{"compound": "Sr2Fe2Ge2N", "space_group": "C2/m", "method": "r2SCAN", "C11 [GPa]": 150, "C12 [GPa]": 25.9, "C13 [GPa]": 17.5, "C22 [GPa]": 127, "C23 [GPa]": 42.9, "C33 [GPa]": 88.5}
{"compound": "Pd2Ag2Ga7", "space_group": "C2/m", "method": "r2SCAN", "C46 [GPa]": -9.2}
{"compound": "Na4Cr3UO14", "space_group": "P-1", "method": "r2SCAN", "C44 [GPa]": 13.7, "C55 [GPa]": 19.8, "C66 [GPa]": 13.7, "C14 [GPa]": -1.0, "C15 [GPa]": 3.5, "C16 [GPa]": -2.1}
{"compound": "CuIn5S8", "space_group": "C2", "method": "r2SCAN", "C46 [GPa]": 0.1}
{"compound": "HfCrZn4", "space_group": "F-43m", "method": "r2SCAN", "C11 [GPa]": 212, "C12 [GPa]": 65.4, "C44 [GPa]": 52.3}
{"compound": "Ti4MoPd3", "space_group": "P4/mmm", "method": "r2SCAN", "C11 [GPa]": 202, "C12 [GPa]": 150, "C13 [GPa]": 145, "C33 [GPa]": 178, "C44 [GPa]": 42.7, "C66 [GPa]": 44.0}
{"compound": "La2MnCrO6", "space_group": "P-1", "method": "r²SCAN+U", "C44 [GPa]": 88.4, "C55 [GPa]": 89.9, "C66 [GPa]": 83.6, "C14 [GPa]": 5.1, "C15 [GPa]": -11.7, "C16 [GPa]": -10.1}
{"compound": "C9H10N2O5", "space_group": "P-1", "method": "r²SCAN+rVV10", "C24 [GPa]": 0.2, "C25 [GPa]": 0.7, "C26 [GPa]": -3.5, "C34 [GPa]": -15.4, "C35 [GPa]": -4.4, "C36 [GPa]": 1.6}
{"compound": "Cu2Ru3O8", "space_group": "C2/m", "method": "r2SCAN", "C46 [GPa]": -1.6}
{"compound": "SrVF6", "space_group": "P-1", "method": "r²SCAN+U", "C24 [GPa]": 2.0, "C25 [GPa]": 8.3, "C26 [GPa]": 0.7, "C34 [GPa]": 5.6, "C35 [GPa]": 3.8, "C36 [GPa]": 4.2}
{"compound": "C16H38Br2N2O2", "space_group": "P-1", "method": "r²SCAN+rVV10", "C45 [GPa]": 3.6, "C46 [GPa]": 2.4, "C56 [GPa]": 5.7}
{"compound": "ZrMnSb2", "space_group": "P-3m1", "method": "r2SCAN", "C11 [GPa]": 107, "C12 [GPa]": 43.8, "C13 [GPa]": 49.7, "C33 [GPa]": 124, "C44 [GPa]": 71.4, "C14 [GPa]": -2.6}
{"compound": "K2(HF)4(HF2)F", "space_group": "P21/c", "method": "r2SCAN", "C11 [GPa]": 33.7, "C12 [GPa]": 14.1, "C13 [GPa]": 16.2, "C22 [GPa]": 29.4, "C23 [GPa]": 12.8, "C33 [GPa]": 36.0}
{"compound": "Sc3Pd2Al4", "space_group": "C2/m", "method": "r2SCAN", "C11 [GPa]": 194, "C12 [GPa]": 58.8, "C13 [GPa]": 62.2, "C22 [GPa]": 211, "C23 [GPa]": 86.7, "C33 [GPa]": 140}
{"compound": "V5O12", "space_group": "C2", "method": "r²SCAN+U", "C46 [GPa]": 3.3}
{"compound": "Sr2CrSnO6", "space_group": "P4/mmm", "method": "r²SCAN+U", "C11 [GPa]": 215, "C12 [GPa]": 210, "C13 [GPa]": 97.5, "C33 [GPa]": 334, "C44 [GPa]": 102, "C66 [GPa]": 106}